HSE predicts that extra C atom at an interstitial site near the amorphous Al2O3/amorphous InGaZn4O7 interface (1.8 Å into the amorphous InGaZn4O7 from interface 1, bonded to 3 O at charge +4, bonded to 1 O + 2 Zn at charge 0) (remark: one site in one model; shallow levels aren't counted; its depth differs with its charge) has a stable charge state at the VBM of amorphous InGaZn4O7 of 4 e and a stable charge state at the CBM of amorphous InGaZn4O7 of 2 e.
TASK predicts that N_O near the a-HfO2/a-InGaZn4O7 interface (0.8 Å into the amorphous InGaZn4O7 from interface 2, at a site bonded to 1 Hf + 1 In + 2 Zn) (remark: one site in one model; shallow levels aren't counted; includes a wider rearrangement of the stack; a more oxidized form may be more stable) has a stable charge state at the VBM of amorphous InGaZn4O7 of 5 e and a stable charge state at the CBM of amorphous InGaZn4O7 of -1 e.